Computed values

hydroxylated α-cristobalite SiO₂(101) (single silanols, 4.9 OH/nm²), Sb atom (in C5H14OSbSeSi; bonded to O and Se, and to O of the surface) of the adsorbed product of the step O-Sb(OEt)2* + Se(SiMe3)2 → O-Sb(OEt)(Se(SiMe3))* + SiMe3(OEt) (earlier: Sb(OEt)3 binds at O-H and loses OEt as EtOH), adsorption density 0.61 nm⁻² by r2SCAN ΔSCF on r2SCAN+rVV10 geometries (remark: not checked against measurements; the product may have lower forms) => initial-state part of the Sb 3d5/2 shift (relative to Sb bonded to 3 O in gaseous Sb(OEt)3) 0.95 eV